Simulation summary

antipolar orthorhombic (Pbca) Hf0.5Zr0.5O2 with Ge on 6.25% of the cation sites, clamped to the polar phase's (111) plane at +2% biaxial strain, in its own lowest orientation, one quasi-random Hf15Zr15Ge2O64 cell
functional: r²SCAN+rVV10
mean q_B(Ge): 2.47 e
mean q_B(Hf): 2.73 e
mean q_B(Zr): 2.69 e
mean q_B(O): -1.35 e